First-principles data

According to r2SCAN ΔSCF on r2SCAN+rVV10 geometries, a surface Co atom (bonded to 9 Co, and to Cl of the adsorbate; 0.1 Å above the adsorbate-free surface's top heavy atom; one of 5 alike) beside the adsorbed product of the step MoO2Cl* → MoO2* + Cl* (earlier: MoO2Cl2 dissociates at its bond to Cl) on bare Co(0001) (coverage 1.19 per nm²) (remark: its lab check passed, but had no case like this; the product may have lower forms; about the mean of a spin-split line) has a ΔEB(Co 2p3/2) relative to the substrate line of -0.10 eV, a Co 2p3/2 XPS shift due to initial-state effects, measured from the substrate's own peak of -0.12 eV and a final-state contribution to the Co 2p3/2 core-level shift relative to the substrate peak of 0.02 eV.
According to PBEsol on HSE06 geometries, a vacancy of Y in cubic Y2O3 (space group Ia-3) (charge 0, spin 1/2, on the Y site with 6 O at a mean 2.28 Å, about C2 symmetry, nucleus: Y with 6 O at 2.23 to 2.35 Å, 5.02 Å from the atom with the most spin, mean of 2 alike) (remark: the isotropic part lacks core polarization) has a ⁸⁹Y isotropic hyperfine coupling constant of -1.12 MHz and a ⁸⁹Y uniaxial hyperfine constant (A∥ − a_iso)/2 of -0.36 MHz.